Simulation summary

| Crystal | Symmetry | System | Theory | Remark | Result |
|---|---|---|---|---|---|
| Al3As2P | Imm2, #44 | As_P[0] defect, 30-atom cell, from the pure elements | GGA-PBE | - | formation energy E_f 0.29 eV |
| NbRu2Ti(110) surface | P4/mmm, #123 | 8.7 Å film | GGA-PBE | - | N(E) within ~0.2 eV of E_F 0.748 states/eV per atom |
| La4MgO8Zn | Cmmm, #65 | - | GGA-PBEsol | - | ρ 6.820 g/cc; mean distance to the closest neighbouring atom 2.125 Å; lattice parameter a 5.484 Å; unit-cell parameter b 12.51 Å; c-axis length 5.487 Å; average nearest-neighbor distance around Mg (CN = 4) 1.924 Å |
| L12 Fe3Pt | Pm-3m | - | GGA-PBEsol | doubtful | average band velocity magnitude at E_F 3.001 10⁵ m/s |
| hafnium orthosilicate(010) surface | Cmmm, #65 | 16.4 Å film | rSCAN | doubtful: it includes the strain energy of another functional's geometry | surface energy σ 1.54 J/m^2 |
| BeAlB | F-43m | (110) surface, 8.7 Å film | GGA-PBEsol | - | N(E) within ~0.2 eV of E_F 0.110 states/eV per atom |
| In4PAs3 | P3m1 | neutral As vacancy (site 2 of 3), 32-atom cell, from the pure elements | GGA-PBE | - | formation energy E_f 2.26 eV |
| Ge2SnTe3(010) surface | Cm, #8 | 4.3 Å film | LDA | doubtful: it includes the strain energy of another functional's geometry | surface energy σ 0.35 J/m^2 |
| nickel monosilicide(010) surface | Pmmn, #59 | 11.5 Å film | GGA-PBE | doubtful: it includes the strain energy of another functional's geometry | surface energy σ 1.60 J/m^2 |
| MgO6SbV | Cm, #8 | - | PET-OMAD-S (machine-learned potential) | doubtful: the cell and its end members may not have kept one structure | MgV2O6–MgSb2O6 mixing energy (C2/m endmembers as reference) 31.67 meV per atom |
| BaCaCd4Sb4 | P2/m, #10 | - | GGA-PBE | - | N(E) within ~0.4 eV of E_F 0.054 states/eV per atom |
| Fe4Ni(110) surface | I4/m, #87 | 13.3 Å film | GGA-PBEsol | - | N(E) within ~0.2 eV of E_F 1.108 states/eV per atom; spin polarization near E_F -56.84 %; maximum local spin moment 2.925 μB |
| C6Li(10-10) surface | P6/mmm, #191 | 7.5 Å film | r²SCAN | - | N(E) within ~0.2 eV of E_F 0.284 states/eV per atom |
| AgCuNiSn(100) surface | Pmn21, #31 | 4.5 Å film | r²SCAN | doubtful | N(E) within ~0.2 eV of E_F 0.610 states/eV per atom |
| OSSn2 | - | two-dimensional structure | GGA-PBEsol | doubtful | E_vac − E_VBM 5.15 eV |
| cryolite-type Cl6Na3Sc(010) surface | - | 3.6 Å film | r²SCAN | doubtful: it includes the strain energy of another functional's geometry | surface energy σ 0.41 J/m^2 |